First-principles data

| Formula | Symmetry | System | Theory | Result |
|---|---|---|---|---|
| ZnSi(OH)6 | P21 | - | r2SCAN+rVV10 | density 3.41 g/cm³; energy above competing phases 14 meV/atom; cohesive energy 4.26 eV/atom |
| Cs3NaS | Pm-3m | - | DFT (PBE) | magnetic moment 0.00 μB/atom |
| NaBe2(BO3)F2 | C2 | - | HSE06 hybrid DFT | magnetic moment 0.00 μB/atom |
| EuAgAs | P63/mmc | - | r2SCAN meta-GGA | formation energy -0.91 eV/atom |
| Bi2O3 | Pmn21 | - | r2SCAN+rVV10 | magnetic moment 0.00 μB/atom |
| Rb2TiVF11 | I4mm | spin-restricted | r2SCAN meta-GGA | density 2.92 g/cm³; cohesive energy 4.65 eV/atom |
| Rb3CuS2 | R-3c | - | HSE06 hybrid DFT | calculated band gap 3.12 eV |
| Sr2BN2I | R-3m | - | r2SCAN+rVV10 | magnetic moment 0.00 μB/atom |
| Zn3FeS4 | P-4m2 | - | HSE06 hybrid DFT | calculated least direct gap 3.04 eV |
| LiCuCrF6 | C2 | - | r2SCAN+U | largest atomic moment 2.35 μB; magnetisation 0.25 T; lead of parallel spins over the best other order -24 meV per magnetic atom |
| KBaHgBi | P4/nmm | - | r2SCAN meta-GGA | density 6.39 g/cm³; energy above competing phases 15 meV/atom; cohesive energy 2.16 eV/atom |
| TlVO3 | Pbcm | - | r2SCAN+rVV10 | bulk modulus 41 GPa |